DFT results

H elimination from adsorbed cyclo[C(CHCH)CHCHCHCH] to adsorbed cyclo[C(CHC)CHCHCHCH] plus adsorbed H on the Al-terminated RuAl(100) surface by RPBE//rev-vdW-DF2 (remark: not checked against measurements) -> reaction energy (each species adsorbed separately) 0.91 eV
non-defect Al-O bond near the interface of a-In3GaZn2O8 covered by a-Al2O3, 0.0 Å into the amorphous Al2O3 from interface 1, total charge 0, reaction: among the atoms of Al-O + H2, a step that breaks In-O, In-O, Zn-O, O-Al, O-Al, Al-O and H-H and forms Ga-H, Ga-O, In-H, Zn-O, Zn-O, O-Al, O-H and Al-O by HISS (remark: one path at one site in one model; a more direct path may be much lower; may include a change elsewhere in the stack; more than one step, with one saddle converged; not checked against measurements) -> energy of the transition state relative to the neutral site alone and H2 in the gas 3.34 eV
the gas-phase dissociation ZnHMe → ZnH + CH3 by ωB97M-V//ωB97X-D3(BJ) (remark: not checked against measurements) -> bond dissociation energy at 0 K 3.15 eV
Cu (Fm-3m), Ta-Cl complex formed by replacing two Cu atoms with one Ta and one Cl, 108-site supercell, 4.01 Å apart, on lattice sites 3.57 Å apart, sharing no host neighbours by PBEsol on rescaled r2SCAN geometries (remark: the same calculation in r2SCAN missed its lab check on indium's pairs in Cu and Ag; the interaction reaches far, so further shells and periodic images may matter) -> binding energy (positive if they attract) -0.141 eV
β-Si3N4, V_{N}–V_{Si} center, N sublattice position coordinated by 3 Si atoms, mean separation 1.73 Å, total spin magnetization 0 μB (charge state -1), 1 μB (charge state -2), metastable state of the -1 defect by r²SCAN (remark: a lower electronic state was found; one charge is never the lowest (negative U); such barriers missed their lab check, and real ones can be far lower) -> classical capture barrier from the configuration-coordinate curves (hole capture at charge -2) 0.11 eV, Marcus capture barrier (hole capture at charge -2) 0.10 eV
Au2Be (I4/mmm) by PBEsol + Boltzmann transport with electron-phonon scattering (remark: the same calculation in r2SCAN missed its lab check) -> phonon-limited resistivity at 295 K (along a) 6.72 μΩ cm, phonon-limited resistivity at 295 K (along c) 6.87 μΩ cm, phonon-limited resistivity at 295 K (from the conductivity's mean over directions) 6.77 μΩ cm, electron mean free path at 295 K, as ρλ over the phonon-limited resistivity 12.7 nm
an isolated pair of neutral Kr and Re atoms, lowest electronic state found, spin-unrestricted by scalar-relativistic r2SCAN -> expectation value of S² (3.75 Å apart) 8.79
(0001) surface of AlN, hydrogen-terminated away from the reaction site, reaction Ga(CH3)3(g) + NH2* → NH(Ga(CH3)2)* + CH4(g) (exchange with a surface group; the two bonds swap partners) at a surface Al atom, 0.75 ML H coverage, H on an adjacent Al, 1.00 nm² surface cell by rev-vdW-DF2//r2SCAN+rVV10 (remark: not checked against measurements; a lower path may exist; the surface rearranged as it relaxed) -> activation barrier (from the adsorbed state) 1.36 eV, transition-state energy (relative to the separated reactants) 0.90 eV, reverse barrier (from the adsorbed products) 2.54 eV, overall barrier (largest rise from any state to a later one, desorption included) 1.36 eV
amorphous indium-zinc oxide (1:3 In:Zn), Zn atom (neighbours O at 1.97, 1.97 and 2.07 Å; H at 1.61 Å; nearest metal Zn at 2.63 Å; 1.61 Å from the defect) at interstitial H (charge -1; as H on metal; nearest metals Zn at 1.6 Å, Zn at 1.7 Å, In at 2.7 Å, Zn at 2.7 Å and In at 2.8 Å) by r²SCAN (remark: not checked against measurements; a learned potential made the glass; usually not the lowest form at this charge; without the cell's charged background, about 0.2 eV higher per unit of positive charge; with the core hole its sign may differ) -> initial-state Zn 1s binding-energy shift (relative to its element's mean in the defect-free film) 0.67 eV, initial-state Zn 1s binding-energy shift (relative to the same atom without the defect) 0.08 eV
FSG dielectric (SiOF) with [F] = 7 at.% (Si36F8O68), reaction Si-O + H2 → Si-H + H-O of one molecule with one Si-O bond, at one 1.62 Å bond picked for a low transition state, with the attacked Si bonded to 1 F and 3 O, and the leaving O to 2 Si at an angle of 135° to the bond, in the product by r2SCAN+rVV10 (remark: the glass is a bond-switching model) -> distance from the attacked Si to the leaving O 2.74 Å, distance from the attacked Si to the molecule's attacking H 1.46 Å, distance from the molecule's attacking H to the transferred H 3.23 Å, distance from the leaving O to the transferred H 0.97 Å
TaSi2 (P6222), Ni migration by the vacancy mechanism, on Ta's site, paired with a vacancy of Ta by r²SCAN -> Bader charge of Ni (at the transition state) -0.24 e, magnetic moment of Ni (at the transition state) 0.0 μB, relaxation volume (at the transition state) -0.1 Å³, shortest Ni-Si distance (at the transition state) 2.39 Å, shortest Ni-Ta distance (at the transition state) 2.83 Å
amorphous TiO2 with 4.1 OH per nm², butanethiol adsorbed, 1.46 nm² cell by r2SCAN+rVV10 (remark: one patch of a glass that a learned potential made) -> shortest distance from the molecule's S to the surface's Ti 2.70 Å, net Bader charge of the adsorbed molecule 0.12 e
the gas-phase reaction SiF3(NiPr2) → SiF3(NHiPr) + propene by transition-state theory on PBE0-D3(BJ) (remark: not checked against measurements) -> log10 of the high-pressure rate constant in s⁻¹ (200 °C) -17.5, log10 of the high-pressure rate constant in s⁻¹ (300 °C) -12.0, log10 of the high-pressure rate constant in s⁻¹ (400 °C) -8.2
Ag_5 cluster on Si(111):H with each top-layer Si atom bonded to one H, unreacted with the surface by r2SCAN+rVV10 (remark: this method missed its lab check; the flat form isn't level) -> energy of the heaped or upright form less the flat-lying form 0.03 eV
amorphous indium-gallium oxide (3:1 In:Ga), O atom (bonded to 4 In; 3.67 Å from the defect) at an O vacancy (charge 0; the missing O was bonded to 3 In; nearest metals In at 1.7 Å, In at 2.0 Å, In at 2.1 Å, In at 3.7 Å and In at 3.7 Å) by LAK on r2SCAN geometries (remark: such values missed their lab check; a learned potential made the glass; the structure isn't a minimum in HSE06; it may ionize in a larger cell) -> quadrupole coupling C_Q of ¹⁷O -2.23 MHz
aqueous etch step in which water breaks the Ge-H bond of SiGe (modeled as the cluster GeH(SiH3)F-H), associative mechanism, in pure water, 3 extra water molecules treated explicitly by PBE0-D3(BJ)/SMD//B3LYP-D4 (remark: this method missed its lab check) -> Gibbs energy of the reactant complex relative to the separated reactants (25 °C) 19.0 kJ/mol, Gibbs energy of the intermediate relative to the separated reactants (adduct, 25 °C) 20.8 kJ/mol, Gibbs energy of the second transition state relative to the separated reactants (Ge-H breaks and 4 H transfers, 25 °C) 123.9 kJ/mol, Gibbs energy of the product complex relative to the separated reactants (25 °C) 7.8 kJ/mol